Simulation summary

At the LAK with a full core hole on r2SCAN geometries level, an O atom (neighbours Zn at 1.93 Å (which has 4 O), Zn at 1.99 Å (5 O), Zn at 2.03 Å (6 O), In at 2.09 Å (5 O)) in amorphous phase of InGaZnO4 (270 K/ps quench) (defect-free, quenched sample 7, 1 eV broadening, energy scale calibrated to ZnO's measured peak) (remark: such values missed their lab check; a learned potential made the glass) shows an O K-edge absorption onset at a cross section of 0.25 Mb of 531.53 eV, a normalized first moment of the O K-edge XAS spectrum over 528–548 eV of 538.80 eV, an O K-edge XAS peak position (1st of 3 peaks) of 534.9 eV, an O K-edge XAS peak position (peak 2 of 3) of 536.8 eV and an O K-edge photoabsorption peak location (no. 3 of 3) of 541.2 eV.

At the LAK with a full core hole on r2SCAN geometries level, an O atom (of a hydroxyl; neighbours Ga at 1.85 Å (which has 4 O), Ga at 2.09 Å (5 O); H at 0.987 Å; 0.99 Å from the defect) at interstitial H (charge +1; as a hydroxyl; nearest metals Ga at 2.3 Å, Ga at 2.4 Å, Ga at 2.6 Å, Zn at 2.6 Å and Zn at 3.0 Å) in amorphous Ga-Zn mixed oxide with a molar Ga-to-Zn ratio of 2:1 (1 eV broadening, energy scale calibrated to ZnO's measured peak) (remark: such values missed their lab check; a learned potential made the glass) shows an O K-edge absorption onset at a cross section of 0.25 Mb of 533.43 eV, a normalized first moment of the O K-edge XAS spectrum over 528–548 eV of 539.75 eV, an O K-edge XAS peak position (1st of 3 peaks) of 534.9 eV, an O K-edge XAS peak position (peak 2 of 3) of 537.9 eV and an O K-edge photoabsorption peak location (no. 3 of 3) of 541.1 eV.

According to r2SCAN with half a core hole, an O atom (neighbours Ga at 1.83 Å (which has 4 O), Zn at 2.07 Å (4 O), In at 2.16 Å (6 O), In at 2.29 Å (6 O)) in amorphous In-Ga-Zn-O (In:Ga:Zn = 1:1:2) (defect-free, quenched sample 8, 1 eV broadening, energy scale calibrated to ZnO's measured peak) (remark: such values missed their lab check; a learned potential made the glass) has an O K-edge absorption onset at a cross section of 0.25 Mb of 532.65 eV, a normalized first moment of the O K-edge XAS spectrum over 528–548 eV of 538.89 eV, an O K-edge XAS peak position (1st of 4 peaks) of 534.3 eV, an O K-edge XAS peak position (peak 2 of 4) of 538.0 eV, an O K-edge photoabsorption peak location (no. 3 of 4) of 540.9 eV and an energy position of peak 4 of 4 in the O K-edge X-ray absorption near-edge structure of 545.7 eV.

According to r2SCAN with half a core hole, an O atom (neighbours Ga at 1.84 Å (which has 4 O), Ga at 1.84 Å (4 O), In at 2.26 Å (6 O)) in amorphous In-Ga mixed oxide with a molar In-to-Ga ratio of 1:5 (defect-free, quenched sample 3, 1 eV broadening, energy scale calibrated to ZnO's measured peak) (remark: such values missed their lab check; a learned potential made the glass) has an O K-edge absorption onset at a cross section of 0.25 Mb of 532.64 eV, a normalized first moment of the O K-edge XAS spectrum over 528–548 eV of 538.78 eV, an O K-edge XAS peak position (1st of 2 peaks) of 534.7 eV and an O K-edge XAS peak position (peak 2 of 2) of 539.3 eV.